Q: What does ωB97X-D3(BJ) give for gaseous ZnEtI⁻ (doublet, anion of: ethyliodozinc)?
A: The Zn-C distance (center to ligand) is 2.044 Å, the Zn-I distance is 2.676 Å and the C-Zn-I angle is 113 degrees.

Q: What does PBE0-D3(BJ) give for gaseous ZnMe(OiPr)?
A: The Zn-C distance (centre to ligand) is 1.905 Å, the Zn-O distance (centre to ligand) is 1.770 Å, the intrinsic atomic orbital charge on the central Zn is 1.27 e and the Bader charge on the central Zn is 0.98 e.

Task: estimate the ωB97X-D3(BJ) result for the gas-phase ligand exchange Zn(CH3)2 + Zn(C2H5)2 → Zn(C2H5)(CH3) + Zn(C2H5)(CH3).
Answer: Zn-C distance (reacting bond in the first reactant) 1.94 Å, Zn-C Mayer bond order (reacting bond in the first reactant) 1.01, Hirshfeld charge on the Zn in the first reactant 0.48 e, Zn-C distance (reacting bond in the second reactant) 1.96 Å, Zn-C Mayer bond order (reacting bond in the second reactant) 0.97 and Hirshfeld charge on the Zn in the second reactant 0.48 e

Task: estimate the ωB97X-D3(BJ) result for gaseous ZnEt2(OMe2) (name: (dimethyl ether)diethylzinc).
Answer: Zn-C distance (center to ligand) 1.971 Å, Zn-O distance 2.366 Å, C-Zn-C angle 165 degrees and C-Zn-O angle 97 degrees

Q: What does ωB97X-D3(BJ) give for gaseous Zn(vinyl)2⁻ (doublet, anion of: divinylzinc) (remark: the ion is at best metastable)?
A: The Zn-C distance (center to ligand) is 2.022 Å and the C-Zn-C angle is 126 degrees.

Task: estimate the PBE0-D3(BJ) result for gaseous ZnEt.
Answer: Zn-C distance (centre to ligand) 2.043 Å, intrinsic atomic orbital charge on the central Zn 0.51 e and Bader charge on the central Zn 0.28 e

Task: estimate the ωB97X-D3(BJ) result for the TS of the protolysis Zn(CH3)2(g) + HI(g) → Zn(CH3)I(g) + CH4(g) (singlet PES).
Answer: Zn-C distance (breaking bond) 2.04 Å, Zn-C Mayer bond order (breaking bond) 0.76, H-I distance (breaking bond) 1.80 Å, H-I Mayer bond order (breaking bond) 0.61, Zn-I distance (forming bond) 2.91 Å and Zn-I Mayer bond order (forming bond) 0.32

Task: estimate the ωB97X-D3(BJ) result for the reactant complex (RC) for the ligand-exchange reaction Zn(C2H5)2 + AlI3 → Zn(C2H5)I + Al(C2H5)I2 in the gas phase (spin multiplicity 1).
Answer: Zn-C distance (bond that the reaction breaks) 2.00 Å, Zn-C Mayer bond order (bond that the reaction breaks) 0.90, Al-I distance (bond that the reaction breaks) 2.47 Å, Al-I Mayer bond order (bond that the reaction breaks) 1.12, Zn-I distance (bond that the reaction forms) 3.08 Å and Zn-I Mayer bond order (bond that the reaction forms) 0.16